First-principles data

With r2SCAN, we obtain for a film, in (110) orientation, of VRu (about 8 Å thick, with Cu for the outermost Ru) a theoretical bandgap energy of 0.00 eV.
With HSE06, we obtain for a Zn_Ga center in CuHg2GaSe4 in I-4 (1 in 5) (remark: doubtful: it includes the strain energy of another functional's geometry) a substitutional energy of 0.78 eV.